First-principles data

[HSE06] Ag2PuBr6 (space group No. 14): calculated bandgap = 1.0 eV
[HSE06] Ir4Zn2SnGe (space group No. 123): calculated bandgap = 0.0 eV
[HSE06] CsRbGd2O4 (space group P-6m2): calculated bandgap = 4.4 eV
[HSE06] YScIrO6 (space group No. 163): calculated bandgap = 1.7 eV
[HSE06] BaAg2MnV2O8 (space group No. 147): calculated bandgap = 3.5 eV